V2PdCuS4 (P-3m1, no. 164) by PET-MAD-S 1.6 (machine-learned potential) → lowest ω_opt(Γ) (< 0 if imaginary) 35.01 cm⁻¹
Cu2GeTe3 (Imm2, no. 44), (010) in-plane biaxial strain of -2% by r²SCAN (remark: without LO-TO splitting) → top zone-centre optical mode 223 cm⁻¹